DFT results

We ran MACE-MPA-0 (machine-learned potential) on Fe3Co3NiPt (C2/m) and found that its Hill-averaged shear modulus GH is 77.17 GPa, its VRH-averaged elastic modulus E is 203.8 GPa, its maximum zone-centre vibrational frequency of the computational cell is 256.6 cm⁻¹, its mixing energy relative to Fe3Co3Ni2 and Fe3Co3Pt2 in the Fmmm structure is 11.18 meV per atom, its Poisson's ratio νH in the Hill approximation is 0.320 and its polycrystalline P-wave velocity is 5.340 km/s.
We ran BEEF-vdW on GeAs2Te4 (C2/m) and found that its average volume per atom is 29.6 Å³/atom.